Computed values

Mo(CH2CHCH2)4 adsorbed on Mo(110) precovered with 9.1 O per nm², 1.75 nm² cell by rev-vdW-DF2 → minimum adsorbate–surface C–Mo distance 2.29 angstrom, maximum Mo-C bond length within the adsorbate 2.58 angstrom, d_max(C-C) within the adsorbate 1.49 angstrom